m-HfO₂, Y–Y complex (YHf–YHf), charge -1, spin 1/2, about C1 symmetry, nucleus: O with 1 Hf at 2.09 Å and 2 Y at 2.26 to 2.33 Å, with the most spin by PBEsol on HSE06 geometries (remark: a lower, rearranged state exists) -> Fermi contact hyperfine coupling a_iso of ¹⁷O -18.1 MHz, anisotropic ¹⁷O hyperfine coupling constant b (A∥ = a + 2b) -75.3 MHz, nuclear quadrupole coupling constant of ¹⁷O -8.97 MHz, Voronoi spin population of the atom 0.520 electrons